DFT results

formula & space group & theory & remark & energy of formation [eV per atom] \\
\hline
Al2CS & R3m & PBE+D3 & doubtful: it includes the strain energy of another functional's geometry & -0.52 \\
ScAlN2 & C2/m & PBE & - & -1.48 \\